* BiCrTeO6 [P-31c]: r²SCAN+U ΔEf -1.65 eV atom⁻¹
* BaTe2F10 [C2/c]: r²SCAN+rVV10 rms atomic displacement of barium per Cartesian direction at 0 K 0.040 Å, rms atomic displacement of tellurium per Cartesian direction at 0 K 0.038 Å, rms atomic displacement of fluorine per Cartesian direction at 0 K 0.070 Å
* BaHgS2 [Pmc21]: r²SCAN+rVV10 and r²SCAN (remark: signs depend on the cell's orientation) piezoelectric constant e15 0.43 C/m2, piezoelectric constant e24 0.06 C/m2, piezoelectric constant e31 0.40 C/m2, piezoelectric constant e32 0.00 C/m2, piezoelectric constant e33 0.17 C/m2
* CdZnSeS [P3m1], holes: r²SCAN + SOC (remark: The undoped crystal's own electrons and holes change the coefficient by 10 μV/K or more up to 10¹⁸ per cm³ at 900 K, and the second set's often at heavier doping and lower temperature too. Those values hang on the gap, and on giving electrons and holes the same relaxation time. r2SCAN usually makes a gap too narrow. HSE06 gives these bands a gap of 1.53 eV) max. power factor/τ (T = 300 K) 5.1 ×10¹⁰ W/(m K² s), max. power factor/τ (T = 600 K) 18 ×10¹⁰ W/(m K² s), max. power factor/τ (T = 900 K) 34 ×10¹⁰ W/(m K² s)
* CuNb2O6 [C2], at 300 K: r²SCAN frequency at 50% cumulative lattice thermal conductivity for 100 nm grains 73 cm⁻¹, frequency at 90% cumulative lattice thermal conductivity for 100 nm grains 248 cm⁻¹
* TiS2 [P63mc]: r²SCAN + SOC (remark: The undoped crystal's own electrons and holes change the coefficient by 10 μV/K or more up to 10¹⁸ per cm³ at 300 K, up to 10²⁰ at 600 K and up to 10²⁰ at 900 K, and the second set's often at heavier doping and lower temperature too. Those values hang on the gap, and on giving electrons and holes the same relaxation time. r2SCAN usually makes a gap too narrow. HSE06 gives these bands a gap of 0.68 eV) intrinsic electrical conductivity in the a direction divided by the relaxation time at 300 K 0.19 ×10¹⁸ per Ω m s, intrinsic electrical conductivity in the a direction divided by the relaxation time at 600 K 3.6 ×10¹⁸ per Ω m s, intrinsic electrical conductivity in the a direction divided by the relaxation time at 900 K 11 ×10¹⁸ per Ω m s, undoped electrical conductivity over relaxation time along the c axis at 300 K 0.0072 ×10¹⁸ per Ω m s, undoped electrical conductivity over relaxation time along the c axis at 600 K 0.18 ×10¹⁸ per Ω m s, undoped electrical conductivity over relaxation time along the c axis at 900 K 1.2 ×10¹⁸ per Ω m s
* Tl3VS4 [I-43m]: r²SCAN and r²SCAN+rVV10 (remark: signs depend on the cell's orientation) ionic contribution to the Pockels coefficient r41 -0.26 pm/V
* perovskite HoScO3, at 300 K: r²SCAN κ_lat 2.7 W/mK, lattice thermal conductivity κl in the absence of isotopic disorder 2.7 W/mK, lattice thermal conductivity including grain-boundary scattering (100 nm grains) 2.1 W/mK, lattice heat diffusivity 1.0 mm²/s, CV per unit volume 2.70 MJ/(m³ K), heat-capacity-weighted phonon–phonon linewidth in per cent of frequency 4.2
* BaLa2CrN4 [Cmcm]: r²SCAN (remark: has imaginary modes; may be too low, without LO-TO splitting) ω_max 684 cm⁻¹
* CuNiSbS3 [P212121]: r²SCAN static k value 26.3
* Ba3CoTa2O9 [P-3m1]: r²SCAN+U computed smallest direct gap 3.04 eV, computed fundamental gap including spin–orbit effects 2.89 eV
* ordered CuAlSe1.5S0.5 [C2], electrons as charge carriers: r²SCAN + SOC (S²σ/τ)_max at T = 300 K subject to abs(S) ≥ 100 μV/K 1.7 ×10¹⁰ W/(m K² s), (S²σ/τ)_max at T = 600 K subject to abs(S) ≥ 100 μV/K 4.7 ×10¹⁰ W/(m K² s)